First-principles data

V(BF4)2 in #15 / r²SCAN+U / shear modulus of elasticity 9.5 GPa / elastic modulus 23.4 GPa / Poisson coefficient 0.23 / ρ 2.42 g cm⁻³ / hydrostatic bulk modulus 7.8 GPa / universal elastic anisotropy index 11